Simulation summary

compound; space group; case; method; result
GaVRu2; #225; -; r2SCAN; "nearest-neighbour bond length d(Ru–Ga) 2.59 Å; nearest-neighbour bond length d(Ru–V) 2.59 Å"
SnCl2·2H2O; #14; -; r2SCAN + spin-orbit coupling; "spin splitting of the valence band 0.00 meV; linear spin-splitting coefficient for holes 0.00 eV Å; conduction-band spin splitting 0.00 meV; conduction-band spin-splitting coefficient α 0.00 eV Å"
AgTeSe3; C2/m; -; r2SCAN+rVV10; electronic density of states at the Fermi level N(E_F) 0.25 per eV per atom
CuSc; #62; -; r2SCAN; "per-atom electron population of the occupied Sc(3d) states 1.9; Sc 3d-band center vs. E_F (occupied states) -1.75 eV; per-atom electron population of the occupied Cu(3d) states 9.7; Cu 3d-band center vs. E_F (occupied states) -3.52 eV"
Y8BTe3Se3; R-3m; -; r2SCAN+rVV10; "R(450 nm) 25 %; R(550 nm) 29 %; R(633 nm) 38 %; R(650 nm) 40 %"
Sb2OF8; #13; -; r2SCAN+rVV10; "conduction-band density-of-states effective mass 1.0 m_e; effective density of states at the conduction band edge at room temperature 2.5e+19 per cm³; E_CB2 − E_CB1 0.11 eV; hole mass 37 m_e; density-of-states mass m_d* for holes 19 m_e; effective density of states in the valence band at room temperature 2.1e+21 per cm³"
Ca6IrPt; P-31c; -; r2SCAN; B_0 27 GPa
HfTh2Ca3P6; #12; -; r2SCAN shifted to the HSE06 gap; "refractive index along c* at a wavelength of 589 nm 3.33; RI at 589 nm (along a) 3.86; n_b(589 nm) 3.88"
Ru3Mn2V; #123; -; r2SCAN; resistivity × MFP, worst axis 50.1 ×10⁻¹⁶ Ω m²
Tl2SiSe2S; #12; -; r2SCAN+rVV10; average volume per atom 28 Å³/atom
CsBr2F7; P21/c; -; r2SCAN; average volume per atom 19 Å³/atom
Os2FrO6; #227; 189Os Mössbauer parameters; r2SCAN; δ(Os) relative to the ¹⁸⁹Ir source -0.33 mm/s